compound & method & shortest Hf-Hf distance [Å] & shortest Hf-N distance [Å] & shortest N-N distance [Å] \\
\hline
Σ5 (210)[001] symmetric tilt grain boundary in rock-salt HfN & DFT (r2SCAN) & 2.87 & 2.15 & 2.82 \\